DFT results

| Compound | Symmetry | Functional | Result |
|---|---|---|---|
| SrOsF8 | No. 111 | r2SCAN | density 5.67 g/cm³; energy above competing phases 98 meV/atom; cohesive energy 4.20 eV/atom |
| ThMnSi3 | No. 107 | r2SCAN | net magnetic moment 0.22 μB/atom |